1. amorphous InGaZnO4, O atom (bonded to 2 In and 1 Ga; 2.79 Å from the defect) at interstitial H (charge +1; as a hydroxyl; nearest metals In at 2.3 Å, Ga at 2.4 Å, In at 2.5 Å, Ga at 2.6 Å and Ga at 2.9 Å): LAK on r²SCAN geometries (remark: such values missed their lab check; a learned potential made the glass) NQCC C_Q for ¹⁷O 5.57 MHz